First-principles data

compound	system	theory	remark	result
ZrO₂ (polar orthorhombic, No. 29) doped with Sc and Mo on 12.5% and 6.25% of the cation sites respectively	stress-free, one quasi-random Zr26Sc4Mo2O64 cell, uniform polarization reversal with the polar and spacer layers swapping roles	HSE06 on r2SCAN+rVV10 geometries	the band's highest image may be no saddle; another path to the same state is lower	calculated band-gap energy (at the transition state) 3.6 eV
antiparallel bilayer of GaSe-type InS in AbbA BaaB stacking	sites lettered from the bottom, anions in capitals	rev-vdW-DF2 with spin-orbit coupling	not checked against measurements	calculated band-gap energy 1.3 eV
polar orthorhombic (Pca21) Hf0.5Zr0.5O2 with Sr on 6.25% of the cation sites and Ta on 12.5% of the cation sites	stress-free, one quasi-random Hf13Zr13Ta4Sr2O64 cell	r2SCAN+rVV10	not checked against measurements	calculated band-gap energy (counting any defect levels) 4.0 eV
wurtzite AlN with Sr on 8.33% of the cation sites and Hf on 8.33% of the cation sites	stress-free, one quasi-random Al40Sr4Hf4N48 cell, uniform polarization reversal through the layered hexagonal structure	HSE06 on r2SCAN+rVV10 geometries	-	calculated band-gap energy (at the transition state) 3.4 eV
bilayer of GaSe-type Ga2SeTe (Te-Ga-Ga-Se from the bottom) on SnSe2 in AbC AbbA stacking	sites lettered from the bottom, anions in capitals, strained to a common lattice	HSE06 on r2SCAN+rVV10 geometries	not checked against measurements	calculated band-gap energy 0.4 eV
Mn-doped zinc-blende ZnO (25% of cations replaced)	stress-free, one quasi-random Zn36Mn12O48 cell	HSE06 on r2SCAN+rVV10 geometries	this method missed its lab check; an electronic state is unsure; a structure has almost no gap, so the k-mesh may be too coarse	calculated band-gap energy (counting any defect levels) 1.1 eV
perovskite SrTiO3 with 4 Na for Sr and 4 Ta for Ti in 8 formula units	one quasi-random cell, stress-free, space group P1	HSE06 on r2SCAN+rVV10 geometries	not checked against measurements	calculated band-gap energy 3.7 eV
GaN (wurtzite), Be content 12.5% and Hf content 12.5% of cation sites	stress-free, one quasi-random Ga36Be6Hf6N48 cell, lowest unconstrained path found for polarization reversal in 48 formula units	HSE06 on r2SCAN+rVV10 geometries	-	calculated band-gap energy (at the transition state) 3.1 eV
AlN (wurtzite), Zn content 25% and Mo content 8.33% of cation sites	stress-free, one quasi-random Al32Zn12Mo4N48 cell, uniform polarization reversal through the layered hexagonal structure	HSE06 on r2SCAN+rVV10 geometries	an electronic state is unsure; a structure has almost no gap, so the k-mesh may be too coarse; a structure wasn't relaxed in its final electronic state	calculated band-gap energy (at the transition state) 0.4 eV
perovskite CaTiO₃:Zn,Ta (1 Zn_Ti + 2 Ta_Ti per 8 f.u.)	lowest arrangement found, stress-free, space group P1	HSE06 on r2SCAN+rVV10 geometries	not checked against measurements	calculated band-gap energy 3.3 eV
indium and yttrium co-doped zinc blende AlN, 16.7 at.% In and 16.7 at.% Y on the cation sublattice	stress-free, one quasi-random Al32In8Y8N48 cell	DFT-r2SCAN	the same calculation in HSE06 missed its lab check	calculated band-gap energy (counting any defect levels) 2.7 eV
polar o-phase (Pca21) Hf₀.₅Zr₀.₅O₂ containing uncompensated O vacancies at a site concentration of 1.56%	clamped to the polar phase's (111) plane at -2% biaxial strain, in its own lowest orientation, one quasi-random Hf16Zr16O63 cell	HSE06 on r2SCAN+rVV10 geometries	not checked against measurements	calculated band-gap energy (counting any defect levels) 2.4 eV
nitrogen-substituted ZrO₂ in the antipolar orthorhombic Pbca structure (3.12% of anion sites substituted, compensating vacancies on 1.56% of oxygen sites)	clamped to the polar phase's (111) plane at +2% biaxial strain, in its own lowest orientation, Zr32O61N2 cell	HSE06 on r2SCAN+rVV10 geometries	not checked against measurements	calculated band-gap energy (counting any defect levels) 4.7 eV
In-substituted polar orthorhombic ZrO₂ with In on 6.25% of cation sites and 1.56% of the O sites vacant to compensate it	clamped to the polar phase's (001) plane at -2% biaxial strain, in its own lowest orientation, one quasi-random Zr30In2O63 cell	HSE06 on r2SCAN+rVV10 geometries	not checked against measurements	calculated band-gap energy (counting any defect levels) 5.0 eV
a bilayer of GaSe-type In2SSe (S-In-In-Se from the bottom) in AbbA BccB stacking	sites lettered from the bottom, anions in capitals	r2SCAN+rVV10	not checked against measurements	calculated band-gap energy 1.6 eV
layered hexagonal phase of Al₀.₆₇Sc₀.₃₃N with an yttrium cation fraction of 16.7%, constrained to stay flat	clamped to the wurtzite phase's (0001) plane at +1% biaxial strain, one quasi-random Al24Sc16Y8N48 cell	HSE06 on r2SCAN+rVV10 geometries	this method missed its lab check	calculated band-gap energy (counting any defect levels) 2.0 eV